We ran r2SCAN meta-GGA on Ba2TiOF6 [Cc] (at 300 K) and found that its median heat-carrier MFP is 11 nm, its v_median of heat-carrying phonons is 2.4 km s⁻¹ and its median heat-carrier lifetime is 4.3 ps.